Simulation summary

TaCo$_3$ intermetallic, (0001)-oriented slab, approx. thickness 10 Å, Al instead of the outermost Co; GGA-PBEsol; magnetic moment 0.06 μB/atom
MgAl$_2$H$_8$ (magnesium tetrahydroaluminate) (P$\bar{3}$m1, trigonal), isolated sheet, 2 monolayers; DFT-LDA; ionization potential 7.58 eV
akimotoite (magnesium metasilicate) (R$\bar{3}$, rhombohedral), (10$\bar{1}$1)-oriented surface, 8.0 Å thick film; PBE+D3; electron affinity 2.38 eV
CuPt-ordered AsGa$_2$Sb, neutral vacancy on the As sublattice, pure-element reservoirs, 28-atom supercell; GGA-PBEsol; formation energy 2.53 eV
AlAs (aluminium arsenide) (I$\bar{4}$m2, tetragonal), neutral vacancy on the As sublattice, (001)-oriented, in-plane biaxial strain of -1%, supercell size 32 atoms; DFT-LDA (remark: doubtful: the moment doesn't fit the electron count, so bands are partly filled on this k-mesh); net spin moment of the cell 0.852 μB; largest spin moment on one atom 0.113 μB
L10 AgPd (P4/mmm); EAM (force field); volume 15.7 Å³/atom
β-As$_2$BaZn$_2$, neutral antisite Zn on the As sublattice, pure-element reservoirs, 25-atom supercell; GGA-PBEsol; formation energy 2.17 eV
Bi$_2$Te$_3$ (bismuth(III) telluride) (R$\bar{3}$m, rhombohedral), isolated sheet, 2 monolayers; HSE06@PBE; ionization potential 5.08 eV [experiment: Bi2Te3 (R-3m): ionisation energy = 5.3 eV (photoemission threshold)]
GeSi$_3$TiZr (C222, orthorhombic); PET-OMat-S (machine-learned potential); bulk modulus 120 GPa
HfZrTiSe$_6$ (hafnium zirconium titanium selenide), Bi substituting for Ti in a sheet, 1 of 4 replaced; GGA-PBE; work function 5.60 eV
Ge$_2$SiSn (P3m1, trigonal), Sb substituting for Ge (next to 1 Ge and 3 Sn), 1 of 18 replaced; r²SCAN+rVV10; density of states within about 0.4 eV of the Fermi level 0.137 states/eV per atom
MoWO$_4$ (molybdenum tungsten oxide) (Pc, monoclinic); PET-OMAD-S (machine-learned potential); bulk modulus 274 GPa